First-principles data

reaction CH⁺(g) → C⁺(g) + H(g)
functional: ωB97M-V//ωB97X-D3(BJ)
remark: not checked against measurements
energy of dissociation at 0 K: 4.10 eV

gas-phase dissociation RhCp(CO)(py)⁻ → Rh(CO)(py) + Cp⁻, py: pyridine
functional: ωB97M-V//ωB97X-D3(BJ)
remark: not checked against measurements
energy of dissociation at 0 K: 1.58 eV

formation of the O⁺ fragment ion from gaseous ScOCl⁺ by neutral loss of ScCl
functional: ωB97M-V//ωB97X-D3(BJ)
remark: not checked against measurements; a ground state's spin is unsure; spin-contaminated
energy of dissociation at 0 K: 11.09 eV

the gas-phase dissociation NiF3⁻ → NiF2⁻ + F
functional: ωB97M-V//ωB97X-D3(BJ)
remark: not checked against measurements
energy of dissociation at 0 K: 4.42 eV

breakup of the free Bi(OH)₃⁻ ion into separated Bi(OH)₂ and OH⁻ fragments
functional: ωB97M-V//ωB97X-D3(BJ)
remark: not checked against measurements
energy of dissociation at 0 K: 2.26 eV

gas-phase dissociation Ta(O)H(OiPr)2⁻ → TaH(OiPr)2⁻ + O
functional: ωB97M-V//ωB97X-D3(BJ)
remark: not checked against measurements; the ion is at best metastable; a dipole-bound anion wouldn't show in this basis
energy of dissociation at 0 K: 8.10 eV

gas-phase elimination of atomic chlorine from CH₃Cl⁺ yielding CH₃⁺
functional: ωB97M-V//ωB97X-D3(BJ)
remark: not checked against measurements
energy of dissociation at 0 K: 2.21 eV

gas-phase reaction RuF(CO)₄⁻ → Ru(CO)₄⁻ + F
functional: ωB97M-V//ωB97X-D3(BJ)
remark: not checked against measurements; far from the other functionals
energy of dissociation at 0 K: 4.38 eV

gas-phase reaction SnCl₂I₂⁻ → SnClI₂⁻ + Cl
functional: ωB97M-V//ωB97X-D3(BJ)
remark: not checked against measurements
energy of dissociation at 0 K: 2.21 eV

gas-phase fragmentation of the RuCl₂⁻ anion to Cl⁻ and neutral RuCl
functional: ωB97M-V//ωB97X-D3(BJ)
remark: not checked against measurements
energy of dissociation at 0 K: 2.97 eV

the gas-phase dissociation GeMe2Br2⁺ → GeMeBr2 + CH3⁺
functional: ωB97M-V//ωB97X-D3(BJ)
remark: not checked against measurements
energy of dissociation at 0 K: 3.51 eV

formation of the H⁺ fragment ion from gaseous SiH₂(OH)₂⁺ by neutral loss of SiH(OH)₂
functional: ωB97M-V//ωB97X-D3(BJ)
remark: not checked against measurements
energy of dissociation at 0 K: 6.94 eV

the gas-phase dissociation MgCpH⁺ → MgH + Cp⁺
functional: ωB97M-V//ωB97X-D3(BJ)
remark: not checked against measurements
energy of dissociation at 0 K: 3.52 eV

gas-phase dissociation TiCl4(SMe2)⁻ → TiCl3(SMe2)⁻ + Cl
functional: ωB97M-V//ωB97X-D3(BJ)
remark: not checked against measurements; far from the other functionals
energy of dissociation at 0 K: 4.20 eV

gas-phase dissociation TiCl(NMe2)⁻ → Ti(NMe2) + Cl⁻
functional: ωB97M-V//ωB97X-D3(BJ)
remark: not checked against measurements; a ground state's spin is unsure
energy of dissociation at 0 K: 2.34 eV

gas-phase dissociation Ta(NtBu)F3⁻ → TaF3 + NtBu⁻
functional: ωB97M-V//ωB97X-D3(BJ)
remark: not checked against measurements
energy of dissociation at 0 K: 6.12 eV

gas-phase dissociation HfEt(NMe2)2⁻ → HfEt(NMe2)⁻ + NMe2
functional: ωB97M-V//ωB97X-D3(BJ)
remark: not checked against measurements; more diffuse functions might bind the anion more
energy of dissociation at 0 K: 3.83 eV

gas-phase dissociation 1-C4F8⁺ → CF3CFCFCF2⁺ + F, parent molecule: octafluoro-1-butene
functional: ωB97M-V//ωB97X-D3(BJ)
remark: not checked against measurements
energy of dissociation at 0 K: 2.66 eV

the gas-phase dissociation IrF2(NH2)⁺ → IrF2⁺ + NH2
functional: ωB97M-V//ωB97X-D3(BJ)
remark: not checked against measurements
energy of dissociation at 0 K: 4.12 eV

the gas-phase dissociation AlMe(PH3)⁺ → AlMe⁺ + PH3
functional: ωB97M-V//ωB97X-D3(BJ)
remark: not checked against measurements
energy of dissociation at 0 K: 1.08 eV

gas-phase dissociation ZrCl2(OtBu)⁺ → ZrCl(OtBu) + Cl⁺
functional: ωB97M-V//ωB97X-D3(BJ)
remark: not checked against measurements; a ground state's spin is unsure
energy of dissociation at 0 K: 11.47 eV

gas-phase dissociation AlMe3(NCMe)⁻ → AlMe2(NCMe)⁻ + CH3, NCMe: acetonitrile
functional: ωB97M-V//ωB97X-D3(BJ)
remark: not checked against measurements
energy of dissociation at 0 K: 3.16 eV

gas-phase dissociation MeSO3H⁻ (in loosely held pieces) → CH3SO3⁻ + H, parent molecule: methanesulfonic acid
functional: ωB97M-V//ωB97X-D3(BJ)
remark: not checked against measurements
energy of dissociation at 0 K: 0.33 eV

gas-phase dissociation GeMe2(vinyl)⁻ → GeMe(vinyl) + CH3⁻
functional: ωB97M-V//ωB97X-D3(BJ)
remark: not checked against measurements
energy of dissociation at 0 K: 3.24 eV

gas-phase fragmentation of the RhOI₂⁻ anion to O⁻ and neutral RhI₂
functional: ωB97M-V//ωB97X-D3(BJ)
remark: not checked against measurements; unsure, as CCSD(T) disagrees; a ground state's spin is unsure
energy of dissociation at 0 K: 5.54 eV

gas-phase fragmentation of the SeOCl⁻ anion to O⁻ and neutral SeCl
functional: ωB97M-V//ωB97X-D3(BJ)
remark: not checked against measurements; a ground state's spin is unsure
energy of dissociation at 0 K: 4.50 eV

gas-phase fragmentation of the MoSF⁻ anion to S⁻ and neutral MoF
functional: ωB97M-V//ωB97X-D3(BJ)
remark: not checked against measurements; a ground state's spin is unsure
energy of dissociation at 0 K: 4.03 eV

gas-phase fragmentation of precursor ion [CF₃CO]⁺ to rearranged product ion [CF₃C]⁺ by neutral loss of O, parent molecule: trifluoroacetyl radical
functional: ωB97M-V//ωB97X-D3(BJ)
remark: not checked against measurements
energy of dissociation at 0 K: 7.88 eV

the gas-phase dissociation SiHFCl2⁺ → SiFCl2 + H⁺
functional: ωB97M-V//ωB97X-D3(BJ)
remark: not checked against measurements
energy of dissociation at 0 K: 5.95 eV

gas-phase dissociation Se(OEt)⁻ → Se⁻ + OEt
functional: ωB97M-V//ωB97X-D3(BJ)
remark: not checked against measurements; a structure keeps a stray imaginary mode
energy of dissociation at 0 K: 2.16 eV

gas-phase fragmentation of precursor ion PH₂(SH)⁺ to product ion PH₂⁺ and neutral SH
functional: ωB97M-V//ωB97X-D3(BJ)
remark: not checked against measurements
energy of dissociation at 0 K: 3.45 eV

gas-phase reaction MoI₄⁻ → MoI₃⁻ + I
functional: ωB97M-V//ωB97X-D3(BJ)
remark: not checked against measurements; unsure, as CCSD(T) disagrees
energy of dissociation at 0 K: 2.16 eV